Ca1 Hg2 Se5 Zn2 (space group I-4m2) was studied in PBEsol, where its hole mass (harmonic mean over directions) equals 0.520 m_e.